First-principles data

- Mn5Si3-type Y5Si3, Ge(Si) center, 1 in 12: DFT (r2SCAN) (remark: doubtful: it includes the strain energy of another functional's geometry) energy of substitution -0.38 eV
- Bi3SbTe6 in Cm, sheet, 1 layer: PBE+D3(BJ) computed bandgap 0.95 eV
- TiC, film, in (001) orientation,, about 11 Å thick, with V for the outermost Ti: DFT (PBE) WF 4.21 eV
- Hf3C2N in #139, (001) slab, 6.9 Å film: DFT (PBE) DOS within ~0.2 eV of E_F 0.209 states/eV per atom
- AgAl in #10, (100) slab, 13.5 Å film: PBEsol+D3(BJ) WF 4.24 eV
- MnP-type PdSi in #62, neutral Pd(i) center, 32-atom cell, Si-rich: DFT (PBEsol) energy of formation 2.44 eV
- Al3In2GaTe3Se3, 2D sheet: DFT (LDA) (remark: doubtful: it includes the strain energy of another functional's geometry) ΔE_f -0.41 eV/atom
- BaSr3Al2Nb2O12 in I4mm: DFT (r2SCAN) density 5.639 g/cm^3, average nearest-neighbor distance 2.094 Å, lattice parameter a 5.590 Å, cell parameter along the c axis 15.68 Å, average bond length from Sr to its 12 closest atoms 2.788 Å, average bond length from Ba to its 12 closest atoms 2.813 Å
- β-WB in Cmcm, neutral C interstitial, 28-atom cell, W-rich: DFT (r2SCAN) (remark: doubtful: it includes the strain energy of another functional's geometry) energy of formation 4.57 eV
- rutile RuO2: DFT (PBE) DOS within ~0.4 eV of E_F 0.629 states/eV per atom
- CuCl in #138: PBE+D3(BJ) lattice parameter a 3.865 Å, cell parameter along the c axis 11.29 Å, density 3.898 g/cm^3, average nearest-neighbor distance 2.161 Å, average spacing between adjacent layers 5.646 Å; vs lab value: CuCl (F-43m): density = 4.1 g/cm³
- Ru3Ga in #194: SevenNet-l3i5 (machine-learned potential) shear modulus (VRH average) 10.80 GPa, polycrystalline Young's modulus (Hill) 31.94 GPa, C11 267.8 GPa, C12 258.9 GPa, C13 224.3 GPa, C33 342.1 GPa
- Sn6Ge8Si3C3 in Pm: SevenNet-0 (machine-learned potential) longitudinal wave velocity of the polycrystalline aggregate 3.954 km/s, shear sound speed (polycrystalline) 1.876 km/s, Debye temperature from elastic constants 223.8 K
- WTi3C4 in #166, B(C) center (next to 6 Ti), 6.25% B: DFT (PBE) DOS within ~0.4 eV of E_F 0.285 states/eV per atom
- Ti7PtSi8 in Pm, As substituting for Si (site 1 of 8), 1 in 16: DFT (PBE) energy of substitution 0.51 eV
- Mg2NCl in #166, neutral V(Mg) center, 28-atom cell, from the pure elements: SevenNet-0 (machine-learned potential) energy of formation 4.34 eV